Simulation summary

Crystal; Space group; Method; Optical anisotropy Δn; Refractive index; observed
F₄O₁₂Te₇; C2/c; r2SCAN, of the electrons alone, at long wavelengths; 0.068; 2.056; -
AgOSY; P4/nmm; r2SCAN, of the electrons alone; 0.079; 2.506; -
Mo₂Nb₂O₁₁; C2/m; r2SCAN, of the electrons alone; 0.197; 2.200; -
alpha-V2O5; Pmmn; r2SCAN, of the electrons alone, at long wavelengths; 0.508; 2.294; refractive index = 2.42
BLaMoO₆; P2₁; HSE06, of the electrons alone, at long wavelengths; 0.039; 1.908; -
FOSc; Pmmn; r2SCAN, of the electrons alone, at long wavelengths; 0.269; 1.872; -
TiO(SO4); Cc; r2SCAN, of the electrons alone; 0.220; 1.902; -
CdK₂Sn₄; Imm2; r2SCAN, of the electrons alone, at long wavelengths; 1.098; 3.279; -
LiBiS2; I41/amd; r2SCAN, of the electrons alone, at long wavelengths; 1.406; 3.950; -
Cd₂ISb₃; C2/c; r2SCAN, of the electrons alone, at long wavelengths; 0.252; 3.311; -
PbGa2GeS6; P1; r2SCAN, of the electrons alone, at long wavelengths; 0.149; 2.470; -
FO₂V; P2₁; r2SCAN, of the electrons alone, at long wavelengths; 0.457; 2.146; -
K2CuNbSe4; Fddd; r2SCAN, of the electrons alone, at long wavelengths; 0.400; 2.251; -
α-HNaO; Cmcm; r2SCAN, of the electrons alone, at long wavelengths; 0.031; 1.500; refractive index = 1.457 (orthorhombic, at 589 nm, least principal value)
KCuS; Pnma; r2SCAN, of the electrons alone; 0.542; 1.940; -
AlF₆Na₃; R3; r2SCAN, of the electrons alone, at long wavelengths; 0.000; 1.350; AlF6Na3 (cryolite, P21/c): size of the birefringence = 0.001 (single crystal, at 589 nm), refractive index = 1.34 (at 589 nm, 293 K)
AlB5P6O24; P-4; r2SCAN, of the electrons alone, at long wavelengths; 0.004; 1.470; -
Br₃Cl₂LaO₄; P2/m; r2SCAN, of the electrons alone; 0.995; 2.134; -
rhombohedral perovskite Br₃CsGe; -; r2SCAN, of the electrons alone, at long wavelengths; 0.026; 2.251; -
BeCs₂S₄Si; C2; r2SCAN, of the electrons alone, at long wavelengths; 0.164; 1.866; -
Br₂Cl₂Pb; C2/m; r2SCAN, of the electrons alone, at long wavelengths; 0.569; 2.131; -
BrN₃Pb; Pnma; r2SCAN, of the electrons alone, at long wavelengths; 0.361; 2.280; -
BaCd₂P₂; P3̄m1; r2SCAN, of the electrons alone, at long wavelengths; 0.144; 3.184; -
Be₆F₃₀GeK₈Li₆; P3; r2SCAN, of the electrons alone, at long wavelengths; 0.003; 1.352; -
K2BaSnS4; Cm; r2SCAN, of the electrons alone, at long wavelengths; 0.078; 2.081; -
BrCsF₂; P4/mmm; HSE06, of the electrons alone, at long wavelengths; 0.201; 1.507; -
Cl₄ORbTa; C2; r2SCAN, of the electrons alone, at long wavelengths; 0.058; 1.836; -
CuI₂Tl; I4/mcm; r2SCAN, of the electrons alone; 0.089; 2.619; -
BaGa₂Se₄; Cccm; r2SCAN, of the electrons alone, at long wavelengths; 0.260; 2.346; -
Ba2HfTe2Se2; Pbam; r2SCAN, of the electrons alone, at long wavelengths; 0.395; 2.663; -
Cl₄Li₂Zn; Pmn2₁; r2SCAN, of the electrons alone, at long wavelengths; 0.014; 1.617; -
BBiF₆; P2₁; r2SCAN, of the electrons alone, at long wavelengths; 0.101; 1.599; -